Simulation summary

DFT-HSE06 predicts that rhombohedral ordered ZnS0.25Se0.25Te0.5 (No. 160) has a calculated electronic band gap of 1.40 eV.
r2SCAN+rVV10 predicts that orthorhombic ordered Hf0.5Ti0.5NiW (No. 44) has a calculated electronic band gap of 0.00 eV.
r2SCAN+rVV10 predicts that trigonal SnPtS4 (No. 164) has a calculated electronic band gap of 1.07 eV.
DFT-PBEsol predicts that tetragonal MnFeAl2 (No. 123) (+1% (100) biaxial strain) has a calculated electronic band gap of 0.00 eV.